{"formula": "Zn2Sn2GeO8", "sg": "C2/m", "case": "(100) surface, 5.2 Å film", "xc": "MACE-MPA-0 (machine-learned potential)", "surface formation energy [J m⁻²]": 0.3}